formula; space group; case; theory; remark; formation energy for EF in the middle of the band gap [eV]
CsSm(CO3)2; C2/c; Cl-on-O substitution, 8f (0.09, 0.38, 0.1), growth conditions giving the lowest defect formation energy; r2SCAN with HSE06 band edges; -; 2.96
Hf2RhIrAs2; Pm; N-on-As substitution, 1b position, fractional coordinates 0.12, 0.5, 0.88, optimal growth conditions for forming the defect; r2SCAN with HSE06 band edges; -; 5.90
AgCuCdSnSe4; I-4; Cu vacancy defect, growth conditions giving the lowest defect formation energy; r2SCAN+rVV10 with HSE06 band edges; -; 0.37
TaTe4I; P-1; H interstitial, growth conditions giving the lowest defect formation energy; r2SCAN+rVV10 with HSE06 band edges; further charges may be stable; 1.13